DFT results

B3LYP-D4/C-PCM run on second transition state in the aqueous oxidation of the Si-Ge bond of Si(OH)3-Ge(GeH3)3 (a cluster model of SiGe) by peracetic acid, 3 further explicit waters, etchant at 1 mol/L, multistep oxidation; at this point: H transfer finished: Si–Ge_LG distance (LG: leaving group) = 2.420 Å, magnitude of the imaginary wavenumber = 568 cm^-1
HSE06 on r²SCAN geometries run on a-In–Ga–Zn–O with cation ratio In:Ga:Zn = 4:1:1, O atom (bonded to 4 In; 3.94 Å from the defect) at an O vacancy holding one H (charge +1; as H on metal; the missing O was bonded to 3 In; nearest metals In at 2.1 Å, In at 2.3 Å, In at 2.5 Å, In at 3.1 Å and In at 3.2 Å) (remark: such values missed their lab check; a learned potential made the glass) finished: C_Q (e²qQ/h) of ¹⁷O = -2.26 MHz
PBEsol + defect scattering theory run on Al6Re (Cmcm), interstitial N next to a vacancy of Al, vacancy on the 8f Al site, in a hole beside the vacant site (remark: not checked against measurements; only the initial slope, as a whole at.% may add far less; only metastable, as the same atoms are lower as a pair) finished: Δρ0,avg/c in the dilute limit = 91.6 μΩ cm per at.%
r²SCAN+rVV10 run on EtOH adsorbed on AlN(10-10), with one NH2 on each top Al and one H on each top N, molecular adsorption, coverage 1.08 nm⁻² (remark: not checked against measurements) finished: energy of adsorption, negative when adsorption is favorable = -0.65 eV